Simulation summary

DFT-r2SCAN gives ZnCu (space group Pm-3m, #221) (tensile axis ∥ [111], all other σij = 0) a true stress in tension at 1% strain of 2.47 GPa and a true stress in tension at 2.5% strain of 5.53 GPa.

RPBE predicts that an ordered alloy with Ag on 1 of 16 Cu sites in copper (Cu) (space group Fm-3m, #225) (Cu15Ag, no net charge, symmetry Im-3m, stretched along [110], other stresses zero) has a true stress in tension at 1% strain of 1.06 GPa, a true stress in tension at 2.5% strain of 2.35 GPa, a true stress in tension at 5% strain of 3.55 GPa, a true stress in tension at 6.2% strain of 3.85 GPa, a true stress in tension at 7.5% strain of 3.95 GPa and a true stress in tension at 8.8% strain of 3.80 GPa.

DFT-PBEsol gives rhodium aluminide (RhAl) (space group Pm-3m, #221) (tensile axis ∥ [110], all other σij = 0) (remark: past the first instability in r2SCAN) a true stress in tension at 10% strain of 23.0 GPa, a true stress in tension at 12.5% strain of 26.6 GPa, a true stress in tension at 15% strain of 29.4 GPa, a true stress in tension at 17.5% strain of 31.4 GPa, a true stress in tension at 20% strain of 32.7 GPa and a true stress in tension at 22.5% strain of 33.6 GPa.

DFT-r2SCAN predicts that ruthenium monosilicide (RuSi) (space group Pm-3m, #221) (tensile axis [111], superimposed isotropic tension held at 2 GPa, remaining stresses relaxed, with the hydrostatically expanded crystal as the stress and strain reference) (remark: past the first instability in r2SCAN) has a true stress in tension at 7.5% strain of 13.3 GPa, a true stress in tension at 10% strain of 16.2 GPa, a true stress in tension at 12.5% strain of 18.1 GPa, a true stress in tension at 15% strain of 19.3 GPa, a true stress in tension at 17.5% strain of 20.0 GPa and a true stress in tension at 20% strain of 20.3 GPa.

DFT-PBEsol gives zirconia (ZrO2) (space group Pca2_1, #29) (polar orthorhombic structure with a > c > b, pulled along [010], all other stress components relaxed to zero) a true stress in tension at 1% strain of 3.01 GPa, a true stress in tension at 2.5% strain of 7.69 GPa, a true stress in tension at 5% strain of 15.6 GPa, a true stress in tension at 7.5% strain of 23.3 GPa, a true stress in tension at 10% strain of 30.0 GPa and a true stress in tension at 12.5% strain of 35.1 GPa.

DFT-PBEsol gives an ordered alloy with Hf on 1 of 16 Mo sites in molybdenum (Mo) (space group Im-3m, #229) (Mo15Hf cell in Pm-3m, no net charge, uniaxial-stress tension in [100], other stress components zero) a true stress in tension at 1% strain of 3.59 GPa, a true stress in tension at 2.5% strain of 8.67 GPa, a true stress in tension at 5% strain of 16.3 GPa, a true stress in tension at 7.5% strain of 22.5 GPa, a true stress in tension at 10% strain of 26.8 GPa and a true stress in tension at 11.2% strain of 27.8 GPa.

r2SCAN+rVV10 gives gallium(II) sulfide (GaS) (space group P6_3/mmc, #194) (β-GaS structure, uniaxial tensile stress along [0001]) (remark: the structure may change to another form before the highest stress) a true stress in tension at 4.4% strain of 1.00 GPa, a true stress in tension at 5% strain of 1.01 GPa, a true stress in tension at 5.6% strain of 1.13 GPa, a true stress in tension at 6.2% strain of 1.18 GPa, a true stress in tension at 6.7% strain of 1.18 GPa and a true stress in tension at 7.5% strain of 1.18 GPa.

RPBE predicts that an ordered alloy with V on 1 of 16 Ru sites in ruthenium (Ru) (space group P6_3/mmc, #194) (charge-neutral Ru15V cell with P-6m2 symmetry, under [0001] uniaxial tensile stress, remaining stresses zero) has a true stress in tension at 11.2% strain of 37.4 GPa, a true stress in tension at 12.5% strain of 36.6 GPa and a true stress in tension at 15% strain of 34.9 GPa.

DFT-r2SCAN gives NbN (space group Fm-3m) (under a constant hydrostatic tension of 2 GPa, in tension along [100], other stresses relaxed, stress and strain counted from the hydrostatic state) (remark: in r2SCAN the structure is unstable, or nearly so, even before it's strained) a true stress in tension at 15% strain of 28.0 GPa.

DFT-PBEsol predicts that BeTe (space group F-43m) (in tension along [100], other stresses relaxed) has a true stress in tension at 15% strain of 12.1 GPa, a true stress in tension at 17.5% strain of 14.0 GPa, a true stress in tension at 20% strain of 15.7 GPa, a true stress in tension at 22.5% strain of 17.3 GPa, a true stress in tension at 25% strain of 18.8 GPa and a true stress in tension at 27.5% strain of 20.1 GPa.

RPBE gives aluminum arsenide (AlAs) (space group F-43m, #216) (strained along the (100) plane normal, no lateral cell relaxation) a true stress in tension at 36% strain of 20.0 GPa, a true stress in tension at 39% strain of 19.9 GPa and a true stress in tension at 42% strain of 19.6 GPa.

RPBE predicts that TiO2 (space group I41/amd) (anatase structure, in tension along [001], other stresses relaxed) (remark: past the first instability in r2SCAN) has a true stress in tension at 17.5% strain of 13.2 GPa, a true stress in tension at 20% strain of 13.5 GPa and a true stress in tension at 22.5% strain of 13.1 GPa.

DFT-PBEsol gives yttrium oxide (Y2O3) (space group Ia-3, #206) (bixbyite structure, uniaxial tension along [100], other stresses relaxed) (remark: past the first instability in r2SCAN) a true stress in tension at 20% strain of 36.3 GPa and a true stress in tension at 21.9% strain of 38.7 GPa.

DFT-PBEsol gives palladium silicide (Pd2Si) (space group P-62m, #189) (Fe2P structure, under uniaxial tensile stress along [0001]) (remark: past the first instability in r2SCAN) a true stress in tension at 42.5% strain of 26.9 GPa, a true stress in tension at 45% strain of 26.9 GPa, a true stress in tension at 47.5% strain of 26.7 GPa and a true stress in tension at 50% strain of 26.3 GPa.

DFT-PBEsol gives tungsten (W) (space group Pm-3n, #223) (A15, tension ∥ [110], all other σij = 0) (remark: past the first instability in r2SCAN) a true stress in tension at 17.5% strain of 34.6 GPa, a true stress in tension at 20% strain of 35.3 GPa, a true stress in tension at 22.5% strain of 35.1 GPa and a true stress in tension at 25% strain of 34.6 GPa.

RPBE gives cobalt aluminide (CoAl) (space group Pm-3m, #221) (strained along the (111) plane normal, no lateral cell relaxation) a true stress in tension at 1.2% strain of 3.99 GPa, a true stress in tension at 3% strain of 9.14 GPa, a true stress in tension at 6% strain of 15.9 GPa, a true stress in tension at 9% strain of 20.8 GPa, a true stress in tension at 12% strain of 24.3 GPa and a true stress in tension at 15% strain of 26.6 GPa.